compound & space group & case & theory & remark & result \\
\hline
Si0.5Ge0.5(100)-(2×1), with one Cl on each dimer atom & - & etch step Cl(g) → Cl (on the site's own Si), with the surface's Ge-Si parted (the first reaction of Cl• near the Si-Si back bond of (*Ge)(*Si)SiCl2; once the site has reacted with 1 Cl2), periodic surface cell, 1.22 nm² in area & RPBE//r2SCAN+rVV10 & r2SCAN+rVV10 missed its lab check on barriers; another bond may react more easily; includes the strain of a crowded layer; one random arrangement of the alloy; semilocal DFT tends to lower or remove radicals' barriers; the etchant has already bound at the start; the saddle covers only part of the step; the saddle may be that of another motion & energy barrier for the back reaction 1.25 eV \\
amorphous In2O3 & - & In atom (bonded to 4 O; 3.76 Å from the defect) at an O vacancy (charge +2; the missing O was bonded to 3 In; nearest metals In at 2.1 Å, In at 2.2 Å, In at 2.5 Å, In at 3.4 Å and In at 3.8 Å) & r2SCAN & such values missed their lab check, which had only other elements; a learned potential made the glass & ¹¹⁵In quadrupolar coupling constant C_Q -108 MHz; quadrupolar asymmetry 0.69 \\
gaseous S(O)H2 & - & name: dihydridooxosulfur & G0W0@ωB97X-D3(BJ)//ωB97X-D3(BJ) & - & EB of occupied level 1 (numbered from the HOMO, degenerate levels grouped) 10.2 eV; EB of occupied level 2 (numbered from the HOMO, degenerate levels grouped) 11.4 eV; EB of occupied level 3 (numbered from the HOMO, degenerate levels grouped) 14.3 eV; EB of occupied level 4 (numbered from the HOMO, degenerate levels grouped) 15.9 eV; EB of occupied level 5 (numbered from the HOMO, degenerate levels grouped) 16.9 eV \\
the reaction MoO2(acac)2* → MoO(acac)2* + O* on Mo(321) precovered with 1.2 acac per nm² & - & 1.67 nm² cell, acac: acetylacetonate & r2SCAN+rVV10//rev-vdW-DF2 & the same calculation in rev-vdW-DF2 missed its lab check on clean surfaces' barriers; the saddle has no imaginary mode on a rigid slab; the clean surface was searched harder than the layer; it binds differently on the clean surface & ΔETS relative to the clean surface (gas-phase reference for both) 1.00 eV \\
amorphous HfO2 on amorphous SiO2 & - & O atom (bonded to 2 Si at 1.69 to 1.71 Å and 1 Hf at 2.40 Å; 3.3 Å from the defect's centre; 1.5 Å into the amorphous SiO2 from the interface) at interstitial O (charge -2; 1.4 Å into the amorphous SiO2 from the interface) in a stack & r2SCAN ΔSCF on HSE06 geometries & atoms' shifts narrowly missed their lab check; one small model of the interface; includes a wider rearrangement of the stack & O 1s BE shift vs. the same atom without the defect -0.36 eV \\
C & Fd-3m & Be on C's site next to interstitial C, charge -1, spin 1/2, about C1 symmetry, nucleus: Be with 5 C at 1.59 to 1.82 Å, part of the defect, 1.59 Å from the atom with the most spin & HSE06 & this charge is never the stable one & isotropic ⁹Be HFCC a_iso 3.03 MHz; ⁹Be anisotropic hyperfine parameter b (A∥ = a + 2b) -0.99 MHz; ⁹Be quadrupole coupling constant 1.25 MHz; η_EFG 0.16; atomic spin population (Voronoi partitioning) 0.010 electrons; atomic s spin population ρs (PAW sphere) -0.002 electrons \\
polar orthorhombic HfO2 & Pca21, No. 29 & Y(Hf), charge +1, spin 1, about C1 symmetry, nucleus: Hf with 7 O at 2.05 to 2.21 Å, 4.2 Å from the atom with the most spin & DD-PBE0 on HSE06 geometries & a lower, rearranged state exists; the defect's images may have set the spin's place; the electron may be partly the host's own; the isotropic part lacks core polarization & ¹⁷⁷Hf Fermi contact hyperfine interaction -10.9 MHz; ¹⁷⁷Hf anisotropic hyperfine parameter b (A∥ = a + 2b) 0.34 MHz \\
unfunctionalized NiAl(110) & - & ordered monolayer of the phosphonic acid C6H7O3P (R-PO(OH)2 → RPO3* + H2, R = phenyl), Γ = 4.33 molecules nm⁻², 2/cell & rev-vdW-DF2 & not checked against measurements & per-molecule reaction energy ΔEr (from the uncoated surface and gaseous reactant, ΔEr < 0 favorable) -2.53 eV; areal reaction energy ΔE/A (uncoated surface and gas as reference, ΔE < 0 favorable) -11.0 eV/nm²; work function of the bare surface 4.92 eV \\
N diffusion along the Σ5 (310)[001] symmetric tilt grain boundary in fcc Ir & - & - & RPBE & the same calculation in r2SCAN missed its lab check & interstitial N migration energy along [001] 0.82 eV; interstitial N migration energy along [1-30] 0.88 eV \\
bare rutile GeO2(110) & - & ordered monolayer of the thiol C18H38S (R-SH → RS* + H*, R = octadecyl, H* on a surface anion), Γ = 2.8 molecules nm⁻², 1/cell & BEEF-vdW on rev-vdW-DF2 geometries & not checked against measurements; sensitive to the slab's thickness & per-molecule reaction energy ΔEr (from the uncoated surface and gaseous reactant, ΔEr < 0 favorable) -2.16 eV \\
gallium nitride GaN & - & Mg(Ga)-Cd(Ga), charge 0, spin 1, about Cs symmetry, nucleus: Ga with 4 N at 1.90 to 1.95 Å, 3.98 Å from the atom with the most spin, mean of 2 alike & PBEsol on HSE06 geometries & - & ⁶⁹Ga quadrupole coupling constant 12.3 MHz; atomic spin population (Voronoi partitioning) 0.000 electrons \\
α-cristobalite SiO2(101) surface with 4.9 single silanol groups per nm² & - & band of the O-H stretch of OH bonded to Si (one mode per cell) at the reacting site after the step O-HfI3* + H → O-HfI2* + HI (earlier: HfI4 binds at O-H and loses I as HI), computational cell 1.6 nm² in area & rev-vdW-DF2 & such values missed their lab check in r2SCAN+rVV10; the product may have lower forms & band position (harmonic approximation) 3687 cm-1 \\
reaction Ru(cymene)(chd)* → Ru(cymene)* + chd* on Ru(0001) precovered with 5.7 CO per nm² & - & 1.59 nm² cell, chd: 1,3-cyclohexadiene, cymene: p-cymene & RPBE//rev-vdW-DF2 & the barrier may be too high, as the path starts above the reactants' lowest state; the path may rise further; only an estimate, as no saddle converged; the reactant is unbound in this method, so this means little & forward activation barrier from the adsorbed reactant 1.83 eV \\
non-crystalline In–Ga–Zn oxide with [In]:[Ga]:[Zn] = 3:1:1 & - & In atom (bonded to 6 O; to 5 O without the defect; 3.29 Å from the defect) at an O vacancy holding one H (charge +1; as H on metal; the missing O was bonded to 2 In and 2 Zn; nearest metals Zn at 1.5 Å, In at 2.2 Å, In at 2.3 Å, Zn at 2.3 Å and Zn at 3.4 Å) & LAK on r2SCAN geometries & such values missed their lab check, which had only other elements; a learned potential made the glass & ¹¹⁵In quadrupolar coupling constant C_Q 278 MHz \\
cubic niobium carbide NbC & Fm-3m, No. 225 & Ta(Nb), chemical-potential range limited by precipitation of the pure elements or by vacancies forming spontaneously, without other compounds as competing phases & optB86b-vdW on r2SCAN geometries & not checked against measurements & solution energy of Ta under Nb-rich conditions, relative to bulk Ta -1.30 eV; solution energy of Ta under C-rich conditions, relative to bulk Ta -1.43 eV \\
amorphous In-Ga-Zn oxide (In:Ga:Zn = 1:3:2) & - & O atom (bonded to 1 Ga and 3 Zn; 3.71 Å from the defect) at interstitial H (charge +1; as a hydroxyl; nearest metals Ga at 2.3 Å, Zn at 2.4 Å, Zn at 2.4 Å, Ga at 2.7 Å and Zn at 2.7 Å) & HSE06 on r2SCAN geometries & such values missed their lab check; a learned potential made the glass & electric quadrupole coupling constant C_Q of the O-17 nucleus 2.87 MHz \\